Formula & Case & Method & Remark & Thermodynamic transition level ε(+2/0) relative to the 4H-SiC valence band maximum [eV] \\
\hline
P_C–H complex near the SiO$_2$/4H-SiC(11$\bar{2}$0) interface & 2.1 Å into the 4H-SiC from interface 1 & DFT-HSE06 & one site in one model; includes a wider rearrangement of the stack; this method missed its lab check & 1.01 \\